Simulation summary

Zr$_{2}$Ti$_{3}$Ge$_{4}$ in No. 62, (101)-oriented surface by r²SCAN -> work function 3.92 eV
ZrCoGa5 in P4/mmm, (113) surface, no spin by GGA-PBEsol -> work function 4.32 eV
face-centered cubic Pb, (111)-oriented surface by r2SCAN+rVV10 -> work function 3.63 eV; vs experimental value: work function = 4.05 eV (single crystal, (111) face, angle-resolved photoemission)
Ca2Pd6Sb in R-3m, (20-25) surface by r²SCAN -> work function 3.99 eV
TbNiGe2 in Cmcm, (110) surface, no spin by r²SCAN -> work function 3.42 eV
NbSi in No. 63, (101)-oriented surface by r²SCAN -> work function 4.37 eV
LaNbN2 in Pnma, (110) surface by r²SCAN -> work function 2.93 eV
Cu$_{9}$Au$_{5}$ in No. 166, (10$\bar{1}$1)-oriented surface by r²SCAN -> work function 4.72 eV
L12 LuPt$_{3}$, (110)-oriented surface by r²SCAN -> work function 4.41 eV
Nb2NiTe4 in P-3m1, (0001) surface, no spin by r2SCAN+rVV10 -> work function 5.09 eV
Th$_{3}$RuTe$_{2}$ in No. 12, (10$\bar{1}$)-oriented surface by r2SCAN+rVV10 -> work function 3.38 eV
eta-Ta$_{2}$N$_{3}$, (013)-oriented surface by r²SCAN -> work function 4.23 eV
Mg$_{2}$PtCu$_{3}$ in No. 166, (21$\bar{3}$1)-oriented surface by r²SCAN -> work function 3.87 eV
Sc$_{7}$Pt$_{2}$S$_{2}$ in No. 44, (010)-oriented surface by r²SCAN -> work function 3.42 eV
Ba$_{2}$GaN in No. 62, (110)-oriented surface by r²SCAN -> work function 2.10 eV
Pt$_{5}$Zn$_{6}$ in No. 71, (001)-oriented surface by r²SCAN -> work function 4.81 eV
Ca$_{3}$Pd$_{6}$Bi$_{5}$ in No. 71, (123)-oriented surface by r²SCAN -> work function 3.92 eV
Fe$_{7}$Ni$_{2}$ in No. 164, (12$\bar{3}$3)-oriented surface by r²SCAN -> work function 4.19 eV
Nb$_{4}$CoSi in No. 124, (221)-oriented surface, non-spin-polarized by r²SCAN -> work function 4.09 eV
Co$_{19}$Si$_{8}$B$_{4}$ in No. 5, (100)-oriented surface by r²SCAN -> work function 4.81 eV
Co$_{2}$Be in No. 139, (101)-oriented surface by r²SCAN -> work function 4.61 eV
B2 MnNi, (110)-oriented surface by r²SCAN -> work function 4.59 eV
TaGe in No. 198, (201)-oriented surface by r²SCAN -> work function 4.33 eV
GdPt$_{5}$Sb in No. 148, (11$\bar{2}$0)-oriented surface by r²SCAN -> work function 4.49 eV
BaPd$_{3}$Ag$_{2}$ in No. 191, (10$\bar{1}$0)-oriented surface by r²SCAN -> work function 2.66 eV
theta-CuGa$_{2}$ in No. 123, (102)-oriented surface by r²SCAN -> work function 4.38 eV
CaIrGe$_{2}$ in No. 71, (105)-oriented surface by r²SCAN -> work function 3.37 eV
CdHf$_{4}$N$_{3}$ in No. 194, (10$\bar{1}$2)-oriented surface by r²SCAN -> work function 3.26 eV
Ge$_{3}$Te$_{4}$ in No. 166, (10$\bar{1}$7)-oriented surface by r2SCAN+D4 -> work function 4.95 eV
Pd$_{4}$S in No. 114, (100)-oriented surface by RPBE -> work function 4.96 eV
Fe$_{2}$Co$_{13}$ in No. 12, (510)-oriented surface by r²SCAN -> work function 5.07 eV
SrMnSi$_{2}$ in No. 63, (150)-oriented surface by r²SCAN -> work function 3.51 eV